First-principles data

## Sn2PtSe3S3 in P1
DD-RSH-CAM results
calculated energy band gap: 1.87 eV

## TiRhCu2 in I4/mmm, No. 139
PET-OMAD-S (machine-learned potential) results
remark: without LO-TO splitting
top zone-centre optical mode: 252 cm^-1

## La2CuGaAl6 in P4mm, No. 99
HSE06 results
ΔHf: -0.52 eV atom⁻¹

## Ba3Hf2TiO9 in P-3m1, No. 164
r²SCAN results
remark: doubtful
harmonic mean of the directional hole effective masses: 1.266 m0